Calculated properties

HSE06 on r²SCAN geometries gives an O atom (bonded to 3 Ga at 1.86 to 2.05 Å) in amorphous InGaZnO4 (cooled at 3 K/ps) (defect-free, quenched sample 5) (remark: such values missed their lab check; a learned potential made the glass) a C_Q(¹⁷O) of 3.46 MHz.